low-density a-InGaZnO4 (ρ = 5.24 g/cm³), O atom (neighbours Ga at 1.84 Å (which has 4 O), In at 2.11 Å (5 O), In at 2.12 Å (4 O); 2.98 Å from the defect) at an O vacancy (charge +2; the missing O was bonded to 2 In and 2 Zn; nearest metals Zn at 2.3 Å, In at 2.5 Å, Zn at 3.1 Å, Ga at 3.3 Å and In at 3.3 Å)
functional: LAK on r2SCAN geometries
remark: such values missed their lab check; a learned potential made the glass
¹⁷O C_Q: 5.36 MHz
EFG tensor asymmetry: 0.35